First-principles data

crystal	symmetry	system	method	remark	formation energy [eV]
Cs2LiBi	Cmcm	neutral Li interstitial, 32-atom cell, from the pure elements	DFT-LDA	doubtful: it includes the strain energy of another functional's geometry	0.64
Ga4InAs5	I-4m2, tetragonal	neutral vacancy on the arsenic sublattice (site 3 of 3), 30-atom cell, from the pure elements	MS1	doubtful: it includes the strain energy of another functional's geometry	3.52
Pd6MnHf	P4/mmm, tetragonal	neutral vacancy on the manganese sublattice, 32-atom cell, from the pure elements	r²SCAN+rVV10	-	2.89
Nb2PtNi	I4/mmm	neutral Nb-on-Ni antisite, 36-atom cell, from the pure elements	PET-OMat-S (machine-learned potential)	-	1.24
MgCdZn8Te10	P1	neutral H interstitial, 40-atom cell, from the pure elements	TM	doubtful: it includes the strain energy of another functional's geometry	1.90
Ca2Cr3O8	C2/m	neutral Cr-on-Ca antisite, 26-atom cell, from the pure elements	r²SCAN+rVV10	doubtful: it includes the strain energy of another functional's geometry	3.18
portlandite (CaH2O2)	-	neutral lithium at an interstitial site, 70-atom cell, from the pure elements	SCAN	doubtful: it includes the strain energy of another functional's geometry	0.99
AlGa2P3	Pm, monoclinic	neutral vacancy on the gallium sublattice (site 4 of 4), 24-atom cell, from the pure elements	mBEEF	doubtful: it includes the strain energy of another functional's geometry	4.77
MgB2F8	C2/m, monoclinic	neutral vacancy on the fluorine sublattice (site 1 of 3), 33-atom cell, from the pure elements	r²SCAN+D3(BJ)	-	6.83
Sn4GeSi3	Amm2, orthorhombic	neutral vacancy on the tin sublattice (next to 2 Si and 2 Sn), 32-atom cell, from the pure elements	r²SCAN+D3(BJ)-ATM	-	2.68
NbFeIrAl	F-43m	neutral Ir-on-Nb antisite, 32-atom cell, from the pure elements	SevenNet-l3i5 (machine-learned potential)	-	1.47
Al2InBAs4	R3m, rhombohedral	neutral arsenic-on-aluminum antisite (site 2 of 2), 32-atom cell, from the pure elements	MACE-MPA-0 (machine-learned potential)	-	1.81
LiYMo3O8	P3m1	neutral O vacancy (next to 1 Li), 26-atom cell, from the pure elements	mBEEF	doubtful: it includes the strain energy of another functional's geometry	5.80
InSc2YN4	P2/m, monoclinic	neutral indium-on-yttrium antisite, 32-atom cell, from the pure elements	DFT (r2SCAN)	-	4.07
AcTlI	-	neutral I vacancy in a sheet, 24-atom cell, from the pure elements	DFT (r2SCAN)	-	3.69
TiSc3N4	Cmmm, orthorhombic	neutral vacancy on the nitrogen sublattice (next to 4 Sc and 2 Ti), 32-atom cell, from the pure elements	DFT (r2SCAN)	-	4.03
Al6Au2Ba2Si3	I4mm, tetragonal	neutral vacancy on the aluminum sublattice (4-fold site), 26-atom cell, from the pure elements	hybrid DFT (HSE06)	doubtful: it includes the strain energy of another functional's geometry	0.43
Pd3Ti	I4/mmm, tetragonal	neutral vacancy on the palladium sublattice (site 1 of 2), 32-atom cell, Pd-rich	MACE-MPA-0 (machine-learned potential)	-	1.60
ZrAuCu4	F-43m	neutral Au-on-Cu antisite, 24-atom cell, from the pure elements	vdW-DF2	-	0.15
Al2BAs3	I-4m2, tetragonal	neutral vacancy on the boron sublattice, 30-atom cell, from the pure elements	DFT (r2SCAN)	-	1.41
AgRbBr3	I4/m, tetragonal	neutral oxygen at an interstitial site, 30-atom cell, from the pure elements	hybrid DFT (HSE06)	doubtful: it includes the strain energy of another functional's geometry	1.29
CaKRbH4	I4mm, tetragonal	neutral vacancy on the calcium sublattice, 35-atom cell, from the pure elements	WC	doubtful: it includes the strain energy of another functional's geometry	6.76
CdZn5S6	Cm	neutral S vacancy (site 5 of 6), 24-atom cell, from the pure elements	PBEsol+D3(BJ)	doubtful: it includes the strain energy of another functional's geometry	3.81
Al2In2N3P	Pm, monoclinic	neutral interstitial phosphorus, 32-atom cell, from the pure elements	SevenNet-0 (machine-learned potential)	-	1.61